formula  functional  remark  result
tetragonal RuO2(110) deposited on tetragonal LaSF(001)  r2SCAN+rVV10 with HSE06 band edges  this method failed a lab check: a barrier's change between two metals on one substrate  ΦBn 0.983 eV; ΦBp 1.37 eV
film of tetragonal NbP(101) on trigonal CaMg2N2(0001)  r2SCAN+rVV10  this method failed a lab check: work of separation  work of separation per unit area 1.43 J m-2
Re(0001) on top of B-type pentoxide-type Ta2O5(110)  r2SCAN+rVV10 with HSE06 band edges  -  ΦBn 1.64 eV
Ni3Si on Ge(110)  r2SCAN with HSE06 band edges  -  ΦBn 0.581 eV; ΦBp 0.0717 eV
Fm-3m Co2MnSi(110) on R-3m PdCoO2(01-12)  r2SCAN+rVV10  -  work of separation per unit area 2.66 J m-2; shortest interatomic distance across the interface 1.80 Å; work function of the film minus that of the substrate -0.318 eV
film of hexagonal YSi2(10-10) on rhombohedral NaRhO2(10-14), coincidence cell 2  r2SCAN+rVV10  -  shortest interatomic distance across the interface 1.72 Å; interface dipole (ID) 0.781 eV
Ru/Ge(001) interface  DFT (r2SCAN)  -  interfacial energy 1.02 J m-2
cubic NdS(100) deposited on hexagonal KSnAs(10-10)  r2SCAN+rVV10 with HSE06 band edges  this method failed a lab check: a barrier's change between two metals on one substrate; 4f levels left out  ΦBn 0.745 eV; ΦBp 0.116 eV
orthorhombic NiGe(001) deposited on orthorhombic CdP2(100)  r2SCAN+rVV10 with HSE06 band edges  this method failed a lab check: a barrier's change between two metals on one substrate  ΦBn 0.951 eV; ΦBp 1.17 eV
CdSe–CdSe0.6875Te0.3125 heterointerface, strained to CdSe (001)  HSE06 + SOC  -  conduction band lineup (second layer measured from the first layer) 0.140 eV; valence band lineup (first layer measured from the second layer) -0.437 eV; calculated bandgap of the first layer 1.39 eV; calculated bandgap of the second layer 1.09 eV
Al0.1875Ga0.8125N–In0.125Al0.625Ga0.25N heterointerface, strained to Al0.1875Ga0.8125N (0001)  HSE06 + SOC  -  conduction band lineup (second layer measured from the first layer) 0.104 eV; calculated bandgap of the first layer 3.60 eV; calculated bandgap of the second layer 3.83 eV
tetragonal Sr2TiO4(001) deposited on cubic NbRuSb(100)  r2SCAN+rVV10 with HSE06 band edges  -  valence band lineup (film measured from the substrate) -2.26 eV; conduction band lineup (film measured from the substrate) 0.278 eV
rhombohedral NaScO2(10-14) deposited on orthorhombic ZnCl2(010)  r2SCAN+rVV10 with HSE06 band edges  -  valence band lineup (film measured from the substrate) 0.916 eV; conduction band lineup (film measured from the substrate) 1.14 eV
film of cubic BeTe(100) on orthorhombic BaGeO3(001)  r2SCAN+rVV10  -  work of separation per unit area 1.25 J m-2; shortest interatomic distance across the interface 1.52 Å; interface dipole (ID) 2.79 eV
film of rhombohedral PdCoO2(01-12) on tetragonal Hf2Ge(211)  r2SCAN+rVV10  -  work of separation per unit area 3.55 J m-2; shortest interatomic distance across the interface 2.03 Å; work function of the film minus that of the substrate 0.741 eV
film of tetragonal NbGa3(101) on tetragonal Ca4As2O(001)  r2SCAN+rVV10  -  shortest interatomic distance across the interface 2.48 Å; interface dipole (ID) 1.72 eV